DFT results

(001) B20 RhGe surface (P2_13, #198), 4.8-Å-thick slab by PBEsol => nearest-neighbor distance averaged over all atoms 2.462 Å, height difference between the highest and lowest nuclei in the film 3.049 Å, shortest interatomic contact 2.459 Å
(11-20) InBP2 surface (P3m1, #156), 3.6-Å-thick slab by r2SCAN => nearest-neighbor distance averaged over all atoms 2.028 Å, height difference between the highest and lowest nuclei in the film 2.610 Å, shortest interatomic contact 1.870 Å
BiSbSeTe2 (R3m, #160), two-dimensional (2D) nanosheet, 3-layer-thick film by PBE+D3(BJ) => nearest-neighbor distance averaged over all atoms 3.014 Å, distance between the outermost atomic planes 26.92 Å, average interlayer distance d 9.889 Å
(010) HfVSi4 surface (Amm2, #38), 5.4-Å-thick slab by PBE => nearest-neighbor distance averaged over all atoms 2.497 Å, height difference between the highest and lowest nuclei in the film 3.979 Å, shortest interatomic contact 2.379 Å
VReSi4, (100) surface slab, film thickness ca. 8 Å, Miller indices {001} in the underlying tetragonal lattice, Ga substitution at the outermost Si positions by PBEsol => nearest-neighbor distance averaged over all atoms 2.547 Å, distance between the outermost atomic planes 6.583 Å, nearest-neighbour separation between a substitutional atom and the host film 2.607 Å
CoTi (Pm-3m), (110) surface, 16.6 Å film by PBEsol => nearest-neighbor distance averaged over all atoms 2.495 Å, height difference between the highest and lowest nuclei in the film 14.66 Å, shortest interatomic contact 2.346 Å
Sb4SSe2Te3 (Cm), sheet, 1 layer by r²SCAN+D3(BJ) => nearest-neighbor distance averaged over all atoms 2.872 Å, distance between the outermost atomic planes 7.045 Å, a-axis length 4.124 Å, unit-cell edge length b 7.143 Å
(11-20) layered LiMoO2 surface (R-3m, #166), 8.3-Å-thick slab by PBEsol => nearest-neighbor distance averaged over all atoms 2.000 Å, height difference between the highest and lowest nuclei in the film 7.094 Å, shortest interatomic contact 1.937 Å
CSi7 (R3m), (11-20) surface, 9.1 Å film by PBEsol => nearest-neighbor distance averaged over all atoms 2.164 Å, height difference between the highest and lowest nuclei in the film 8.356 Å, shortest interatomic contact 1.810 Å
CdCl2-type MgCl2, two-dimensional (2D) nanosheet, 3-layer-thick film by PBE+D3(BJ) => nearest-neighbor distance averaged over all atoms 2.501 Å, distance between the outermost atomic planes 14.48 Å, average interlayer distance d 5.862 Å
Mg2Pb, (110) surface slab, ca. 10 Å thick, outermost lead exchanged for tin by PBE => nearest-neighbor distance averaged over all atoms 2.940 Å, distance between the outermost atomic planes 7.492 Å, nearest-neighbour separation between a substitutional atom and the host film 2.911 Å
(010) W3GeSi5 surface (Imm2, #44), 4.9-Å-thick slab by PBE => nearest-neighbor distance averaged over all atoms 2.492 Å, height difference between the highest and lowest nuclei in the film 3.442 Å, shortest interatomic contact 2.412 Å
(010) SnGeSiN4 surface (P2_1/m, #11), 4.7-Å-thick slab by LDA => nearest-neighbor distance averaged over all atoms 1.766 Å, height difference between the highest and lowest nuclei in the film 3.782 Å, shortest interatomic contact 1.618 Å
(100) Cr2Tl surface (I4/mmm, #139), 6.1-Å-thick slab by PBEsol (remark: doubtful) => nearest-neighbor distance averaged over all atoms 2.317 Å, height difference between the highest and lowest nuclei in the film 5.166 Å, shortest interatomic contact 2.113 Å
(101) RhPb2 surface (I4/mcm, #140), 11.0-Å-thick slab by PBEsol => nearest-neighbor distance averaged over all atoms 2.780 Å, height difference between the highest and lowest nuclei in the film 9.415 Å, shortest interatomic contact 2.674 Å
(11-20) ordered SnSe0.5Te0.5 surface (R-3m, #166), 6.5-Å-thick slab by PBEsol => nearest-neighbor distance averaged over all atoms 2.926 Å, height difference between the highest and lowest nuclei in the film 4.307 Å, shortest interatomic contact 2.868 Å
(110) NiCuAl2 surface (P4/mmm, #123), 6.2-Å-thick slab by PBE => nearest-neighbor distance averaged over all atoms 2.496 Å, height difference between the highest and lowest nuclei in the film 4.282 Å, shortest interatomic contact 2.416 Å
(11-20) ScAlAs2 surface (R-3m, #166), 3.8-Å-thick slab by PBE => nearest-neighbor distance averaged over all atoms 2.494 Å, height difference between the highest and lowest nuclei in the film 2.399 Å, shortest interatomic contact 2.451 Å
(100) ordered Hg0.8Zn0.2Te surface (I-4m2, #119), 4.6-Å-thick slab by PBE => nearest-neighbor distance averaged over all atoms 2.741 Å, height difference between the highest and lowest nuclei in the film 2.895 Å, shortest interatomic contact 2.602 Å
ordered W0.5Mo0.5SSe (Cm, #8), two-dimensional (2D) nanosheet, 3-layer-thick film by PBE+D3(BJ) => nearest-neighbor distance averaged over all atoms 2.443 Å, distance between the outermost atomic planes 15.90 Å, average interlayer distance d 6.256 Å
(110) NiCuAl surface (F-43m, #216), 9.9-Å-thick slab by PBE => nearest-neighbor distance averaged over all atoms 2.376 Å, height difference between the highest and lowest nuclei in the film 8.091 Å, shortest interatomic contact 2.344 Å
(010) ordered Zr0.5Ti0.5Si0.5Ge0.5 surface (P2_1/m, #11), 7.4-Å-thick slab by PBEsol => nearest-neighbor distance averaged over all atoms 2.543 Å, height difference between the highest and lowest nuclei in the film 5.872 Å, shortest interatomic contact 2.468 Å
TaIrS4 (Pmn2_1, #31), two-dimensional (2D) nanosheet, layer number N = 1 by PBE+D3(BJ) => nearest-neighbor distance averaged over all atoms 2.394 Å, distance between the outermost atomic planes 3.337 Å, a-axis length 3.460 Å, unit-cell edge length b 11.23 Å
Y2Ni2Ge (Immm), (100) surface, 8.2 Å film by r2SCAN => nearest-neighbor distance averaged over all atoms 2.559 Å, height difference between the highest and lowest nuclei in the film 6.238 Å, shortest interatomic contact 2.334 Å